Computed values

formula  system  functional  remark  d_min(Ru_ads-Ru_surf) [angstrom]  d_min(O–Ru), adsorbate O to surface Ru [angstrom]  longest ruthenium-carbon bond length in the adsorbate [angstrom]  d_max(C-C) within the adsorbate [angstrom]  d_Ru–O of the adsorbed species [angstrom]
RuO(cymene) adsorbed on Ru(10-15) precovered with 8.9 O per nm²  1.69 nm² cell, cymene: p-cymene  rev-vdW-DF2  the layer rearranges into a higher form than its reference, and a lower one may exist; the layer has a lower arrangement that the search missed; the search may have missed a lower arrangement of the layer  2.69  2.02  2.36  1.53  2.01